{"formula": "SrCo2F6", "sg": "P-31m", "case": "at 300 K", "xc": "r2SCAN+U", "phonon frequency at which cumulative κ_lat reaches 50% of the total [cm-1]": 55, "phonon frequency at which cumulative κ_lat reaches 90% of the total [cm-1]": 146}
{"formula": "Sr₂FeO₃", "sg": "Immm", "case": "600 K", "xc": "r2SCAN+U", "phonon frequency at which cumulative κ_lat reaches 50% of the total [cm-1]": 79, "phonon frequency at which cumulative κ_lat reaches 90% of the total [cm-1]": 237}
{"formula": "ZnMnCr₄Te₈", "sg": "F-43m", "case": "300 K", "xc": "r2SCAN+rVV10", "phonon frequency at which cumulative κ_lat reaches 50% of the total [cm-1]": 37, "phonon frequency at which cumulative κ_lat reaches 90% of the total [cm-1]": 74}
{"formula": "AlCrF₆", "sg": "R-3", "case": "600 K", "xc": "r2SCAN+U", "phonon frequency at which cumulative κ_lat reaches 50% of the total [cm-1]": 104, "phonon frequency at which cumulative κ_lat reaches 90% of the total [cm-1]": 364}